Computed values

Task: estimate the DFT (PBE) result for monoclinic BaSbCl (Cc, monoclinic).
Answer: lowest optical-branch frequency at the BZ center (negative for an imaginary mode) 24.12 cm-1

Q: What does DFT (PBEsol) give for tetragonal ZnHgS2 (zinc mercury sulfide) (P-4m2, tetragonal) (remark: without LO-TO splitting)?
A: The ω_max(Γ) is 299 cm-1.

Task: estimate the GFN1-xTB (tight binding) result for orthorhombic Al4As3Sb (Pmm2, orthorhombic) (under biaxial strain of -1.6% in the (100) plane).
Answer: lowest optical-branch frequency at the BZ center (negative for an imaginary mode) -33.28 cm-1

Task: estimate the PET-OMat-S (machine-learned potential) result for Al2ZrO5 (Cmcm) (+2% biaxial strain in the (001) plane).
Answer: E_strained − E_unstrained 7.822 meV/atom and average in-plane stress (σxx + σyy)/2 (tensile > 0) 5.358 GPa

Task: estimate the DFT (PBEsol) result for trigonal Ga3NPAs (P3m1, trigonal).
Answer: ΔHf -0.18 eV atom⁻¹

Task: estimate the PBE0@PBE result for 4H-zinc monoselenide (+3.6% (0001) biaxial strain, out-of-plane dimension fixed).
Answer: computed energy gap 2.74 eV
Measurements on unstrained ZnSe (phase not stated) find a band gap of 2.7 eV (300 K, direct; zincblende and wurtzite not distinguished).

Q: What does DFT-LDA give for hexagonal Mg2Bi intermetallic (P6/mmm, hexagonal) (remark: doubtful)?
A: The lowest optical-branch frequency at the BZ center (negative for an imaginary mode) is 67.03 cm-1.

Task: estimate the DFT (PBE) result for a two-dimensional crystal of Ta3NbSe8 (tantalum niobium selenide).
Answer: DOS within ~0.2 eV of EF 0.407 states/eV per atom

Q: What does PBE+U give for YMn7O12 (Im-3)?
A: The unit-cell parameter a is 7.532 Å.

Q: What does PET-OMAD-S (machine-learned potential) give for Ga2Al4NAs5 (P3m1)?
A: The volume per atom is 20.8 Å³/atom.

Q: What does PW91 give for cubic IrCo3 intermetallic (Pm-3m, cubic)?
A: The DOS within ~0.2 eV of EF is 1.561 states/eV per atom, the electron spin polarization in an energy window around EF is -9.90 % and the highest spin magnetic moment among all atomic sites is 1.286 Bohr magnetons.

Task: estimate the DFT (r2SCAN) result for trigonal YScAl2O6 (yttrium scandium aluminum oxide) (P-3m1, trigonal) (under biaxial strain of -1.2% in the (10-10) plane).
Answer: c lattice constant 11.34 Å, theoretical density 4.316 g/cm3, mean NN distance 1.906 Å, min. Y–1NN distance 2.213 Å, distance from Y to its farthest first-shell neighbor 2.221 Å and strain perpendicular to the (10-10) plane 1.195 %

Task: estimate the DFT (PBE) result for tetragonal HfO2 (hafnium(IV) oxide) (P4_2/nmc, tetragonal) (under biaxial strain of -3% in the (110) plane).
Answer: computed energy gap 4.43 eV
When unstrained HfO2 (phase not stated) is measured, the band gap is 5.65 eV (indirect).

Task: estimate the MEAM (force field) result for tetragonal FeCo2Ni intermetallic (P4/mmm, tetragonal) (+2% [100] uniaxial strain).
Answer: E_strained − E_unstrained 2.423 meV/atom and σ (uniaxial, tension positive) 3.470 GPa

Task: estimate the GW (G0W0@LDA) result for rhombohedral barium metatitanate (under biaxial strain of +2% in the (0001) plane).
Answer: computed energy gap 4.19 eV
Measurements on BaTiO3 (P4mm) find a band gap of 3.3 eV (n-type).

Q: What does DFT (r2SCAN) give for orthorhombic In3P2As (Imm2, orthorhombic)?
A: The computed Eg (direct) is 0.682 eV.

Q: What does DFT-LDA give for TiFe3N (Pm-3m)?
A: The DOS within ~0.2 eV of EF is 0.940 states/eV per atom and the highest spin magnetic moment among all atomic sites is 0.000 Bohr magnetons.

Task: estimate the DFT (PBEsol) result for SrNbSbS6 (P312).
Answer: volume per atom 24.8 Å³/atom

Task: estimate the DFT (PBEsol) result for rhombohedral Ti2Ru4PtAl3 intermetallic (R3m, rhombohedral) (remark: doubtful: it includes the strain energy of another functional's geometry).
Answer: ΔHf -0.83 eV atom⁻¹

Q: What does optB88-vdW give for Sn3C2Ge (P63mc)?
A: The DOS within ~0.4 eV of EF is 0.216 states/eV per atom.

Task: estimate the PBE0@PBE result for beta-gallium sesquioxide (under biaxial strain of +3% in the (001) plane).
Answer: computed Eg (direct) 4.225 eV
In experiments on unstrained Ga2O3 (β, monoclinic, C2/m), the smallest direct gap is 4.76 eV.

Q: What does TPSS give for cubic SiSn (Pm-3m, cubic) (remark: doubtful: it includes the strain energy of another functional's geometry)?
A: The ΔHf is 0.41 eV atom⁻¹.

Task: estimate the MACE-MPA-0 (machine-learned potential) result for CoPt7Ni6 (C2/m).
Answer: bulk modulus B0 225 GPa

Task: estimate the DFT (PBE) result for Ni2TeSe (P-6m2).
Answer: ΔHf -0.19 eV atom⁻¹